Calculated properties

V2HfCaO8 (I-4m2, no. 119), (100) slab, 10.5 Å thin film by PBEsol+U (remark: doubtful: it includes the strain energy of another functional's geometry) -> surface energy 0.54 J/m²
SnCu2Au2 (P4/mbm, no. 127), (100) slab, 6.9 Å thin film by DFT-r2SCAN -> surface energy 0.82 J/m²
NiCoFe (P4/mmm, no. 123), (110) slab, 3.5 Å thin film by MEAM (force field) -> surface energy 2.01 J/m²
ordered In0.5Al0.5N (Pna2_1, no. 33), (010) slab, 6.6 Å thin film by AM05 (remark: doubtful: it includes the strain energy of another functional's geometry) -> surface energy 1.88 J/m²
Ni2CoMo3Si3 (Imm2, no. 44), (010) slab, 6.1 Å thin film by PET-OMat-S (machine-learned potential) -> surface energy 1.78 J/m²
Si4C (R-3m, no. 166), (11-20) slab, 3.5 Å thin film by DFT-HSE06 (remark: doubtful: it includes the strain energy of another functional's geometry) -> surface energy 0.82 J/m²
SnCs2Br4I2 (I4/mmm, no. 139), (100) slab, 15.9 Å thin film by GAM (remark: doubtful: it includes the strain energy of another functional's geometry) -> surface energy 0.10 J/m²
AlZnBaSi2 (I-4m2, no. 119), (100) slab, 4.4 Å thin film by DFT-HSE06 (remark: doubtful: it includes the strain energy of another functional's geometry) -> surface energy 0.76 J/m²
Cu7Pd2 (P-31m, no. 162), (11-20) slab, 9.0 Å thin film by BEEF-vdW (remark: doubtful: it includes the strain energy of another functional's geometry) -> surface energy 1.41 J/m²
AlCuCoIr (F-43m, no. 216), (110) slab, 8.2 Å thin film by HSE03 (remark: doubtful: it includes the strain energy of another functional's geometry) -> surface energy 1.67 J/m²
Ni2Ge3O8 (C2/m, no. 12), (110) slab, 9.8 Å thin film by vdW-DF2 (remark: doubtful: it includes the strain energy of another functional's geometry) -> surface energy 1.15 J/m²
Zr6MoRh (I4/mmm), (100) surface, 7.0 Å film by DFT-HSE06 (remark: doubtful: it includes the strain energy of another functional's geometry) -> surface energy 1.66 J/m²
CoCrP2 (P21/m), (010) surface, 9.2 Å film by DFT-PBEsol -> surface energy 2.28 J/m²
Al3AuPt2Zr3 (P-62m, no. 189), (10-10) slab, 11.8 Å thin film by DFT-HSE06 (remark: doubtful: it includes the strain energy of another functional's geometry) -> surface energy 2.15 J/m²
Al8Mo3 (C2/m, no. 12), (100) slab, 9.0 Å thin film by DFT (LDA) (remark: doubtful: it includes the strain energy of another functional's geometry) -> surface energy 2.47 J/m²
Ti2Ir (I4/mmm), (100) surface, 6.1 Å film by DFT-PBEsol -> surface energy 2.88 J/m²
Zn2BeMgO4 (I-42m, no. 121), (100) slab, 11.0 Å thin film by SevenNet-l3i5 (machine-learned potential) -> surface energy 2.46 J/m²
Al3Ni2PdHf3 (P-62m, no. 189), (10-10) slab, 18.0 Å thin film by DFT-r2SCAN -> surface energy 2.38 J/m²
In6Zr5Hf (Immm, no. 71), (001) slab, 13.2 Å thin film by DFT-PBEsol -> surface energy 1.36 J/m²
AgTbTe2 (P-42_1m, no. 113), (100) slab, 3.5 Å thin film by MACE-MPA-0 (machine-learned potential) (remark: not the ground state) -> surface energy 0.46 J/m²
In3ZnBa (I4mm, no. 107), (100) slab, 9.4 Å thin film by DFT-PBEsol -> surface energy 0.75 J/m²
ordered In0.6Ga0.4As0.2Sb0.8 (Imm2, no. 44), (100) slab, 8.9 Å thin film by MACE-MPA-0+D3(BJ) (machine-learned potential) -> surface energy 0.60 J/m²
Zn6Y2Ge3 (P-62m, no. 189), (10-10) slab, 6.5 Å thin film by SG4 (remark: doubtful: it includes the strain energy of another functional's geometry) -> surface energy 1.17 J/m²
ZnLaCa (I4mm, no. 107), (100) slab, 5.4 Å thin film by DFT-HSE06 (remark: doubtful: it includes the strain energy of another functional's geometry) -> surface energy 0.82 J/m²
Zr8N3O2 (C2/m), (100) surface, 15.6 Å film by DFT-r2SCAN -> surface energy 1.84 J/m²
Mn2CrC (Cmcm, no. 63), (110) slab, 10.1 Å thin film by DFT-r2SCAN (remark: doubtful) -> surface energy 2.08 J/m²
FeSrB (P4/nmm, no. 129), (100) slab, 9.2 Å thin film by optB88-vdW (remark: doubtful: it includes the strain energy of another functional's geometry) -> surface energy 1.51 J/m²
RhTa8 (I4/mmm, no. 139), (100) slab, 9.7 Å thin film by r2SCAN+SOC (remark: doubtful: it includes the strain energy of another functional's geometry) -> surface energy 3.23 J/m²
ordered W0.5Mo0.5 (Fd-3m, no. 227), (111) slab, 10.9 Å thin film by r2SCAN+SOC -> surface energy 3.68 J/m²
RbSb (P2_12_12_1, no. 19), (001) slab, 12.7 Å thin film by HISS (remark: doubtful: it includes the strain energy of another functional's geometry) -> surface energy 0.15 J/m²
MoPAs (C2/m, no. 12), (110) slab, 11.8 Å thin film by PET-OMat-S (machine-learned potential) -> surface energy 1.19 J/m²
Hf4O (Fdd2, no. 43), (110) slab, 14.9 Å thin film by HISS (remark: doubtful: it includes the strain energy of another functional's geometry) -> surface energy 2.38 J/m²